Computed values

At the DFT (r2SCAN) level, Cs2AgZn(SCN)5 in Pmn2_1 shows a formation enthalpy of -0.22 eV per atom. At the DFT (r2SCAN) level, Ti2FeCoPt2Al2 in P-4m2 shows a μ_Ti of 0.22 μB, a μ_Fe of -2.06 μB and a μ_Co of 1.66 μB.